Calculated properties

Ba1 Nb5 O8 [P4/m] / DFT (LDA) / mean density of states in a window of roughly ±0.4 eV centred on E_F 0.202 states/eV per atom
C6H4S4 [P21/c], under 6 GPa / r2SCAN+D3(BJ) (remark: without LO-TO splitting) / top zone-centre optical mode 3267 cm⁻¹
Hf1 S1 Se1 [C2/m], under 3 GPa / mBEEF / average electron effective mass 0.53 mₑ
Ru1 Sc1 Zn5 [P4/mmm], +2.4% isotropic strain within the (001) plane / MN12-SX / theoretical bandgap 0.00 eV
Al1 Ba1 Ge1 [P-6m2] / rev-vdW-DF2 / lowest Γ-point phonon frequency excluding acoustic modes (imaginary reported as negative) 32.22 cm⁻¹
Pb3Sn2SeTe4 [Imm2] / PET-MAD-S 1.6 (machine-learned potential) (remark: without LO-TO splitting) / top zone-centre optical mode 119 cm⁻¹
N4 U1 W1 [P4/mmm], +1% isotropic strain within the (001) plane / SevenNet-l3i5 (machine-learned potential) / atomic volume 11.2 Å³ per atom
Hf1 Si8 Ti2 Zr1 [Pm], -0.8% isotropic strain within the (100) plane / optB88-vdW / mean density of states in a window of roughly ±0.4 eV centred on E_F 0.291 states/eV per atom
Ga1 Gd1 Hg1 [P63/mmc], ε_[1-100] = +2%, uniaxial / DFT-PBEsol / a-axis lattice constant 4.678 angstrom / unit-cell parameter c 7.070 angstrom / theoretical density 10.73 g/cm3 / average nearest-neighbor distance ⟨d_NN⟩ 2.848 angstrom / minimum first-shell coordination distance d_min of Ga 2.673 angstrom / maximum distance from Ga to its first-shell neighbors 2.708 angstrom
Nb2 Pt3 S4 Se6 [P3m1] / r2SCAN+D3(BJ) (remark: doubtful: it includes the strain energy of another functional's geometry) / ΔH_f -0.70 eV atom⁻¹
Al1 Ga1 In2 Sb4 [P3m1] / PET-OMAD-S (machine-learned potential) / lowest Γ-point phonon frequency excluding acoustic modes (imaginary reported as negative) 29.59 cm⁻¹
Sr2PdLiAs2 [P-6m2] / N12-SX / theoretical bandgap 0.00 eV